Q: What does HISS give for Nb4WSi3 (I4/mcm, no. 140)?
A: The calculated band gap is 0.0 eV.

Q: What does HSE06 give for Y2RuCo (Fm-3m)?
A: The calculated band gap is 0.0 eV.